DFT results

* freestanding (111)-oriented HfO2 thin film 5 cation layers thick, cut from the ferroelectric orthorhombic Pca2_1 phase, polar axis along c, 2 H2O adsorbed on each surface per 45 Å² cell: r2SCAN+rVV10 (remark: not checked against measurements) mean bond length ⟨d⟩ between OH and its 2 cation neighbours on the face with positive bound charge 2.14 Å, mean Bader charge of μ_2-OH on the face at the positive end of the polarization -0.67 e, mean bond length ⟨d⟩ between OH and its 3 cation neighbours on the face with positive bound charge 2.30 Å, mean Bader charge of μ_3-OH on the face at the positive end of the polarization -0.69 e
* gas-phase dissociative ionization e⁻ + (SiMeCl2)2 → CH3SiCl2SiCl2⁺ + CH3 + 2 e⁻, parent molecule: 1,1,2,2-tetrachloro-1,2-dimethyldisilane: B2GP-PLYP-D3(BJ)//ωB97X-D3(BJ) (remark: not checked against measurements) reaction threshold energy from thermochemistry at 0 K 10.99 eV